{"compound": "Ga₂InZr₂", "space_group": "P4/mbm", "system": "Pb_Ga center, site fraction 1/12", "method": "PBEsol", "ΔE_sub [eV]": 1.94}